Calculated properties

SrEuAl8 (space group Cmmm), -1.5% biaxial strain in the (001) plane by GGA-PBE -> longest center-to-vertex distance in the Eu coordination polyhedron 3.526 Å, out-of-plane strain ε⊥ for the (001) orientation 1.256 %
Eu2MgO3 (space group Immm) by GGA-PBEsol -> longest center-to-vertex distance in the Eu coordination polyhedron 2.549 Å